DFT results

crystal	symmetry	functional	volume [Å³ per atom]
Co10Ni3Pt3	Imm2, orthorhombic	r²SCAN	11.7
Hf3AlP	Cmcm, orthorhombic	HSE06	19.8